wurtzite BeO containing 4.17 at.% zinc relative to total cations, stress-free, one quasi-random Be46Zn2O48 cell; DFT-PBEsol (remark: not checked against measurements); longitudinal sound speed along c at open circuit: 11.87 km/s